{"formula": "Ta4SbS7", "sg": "P-3m1, #164", "case": "two solute atoms far from each other", "xc": "rVV10", "shortest Sb–Sb distance [Å]": 4.463}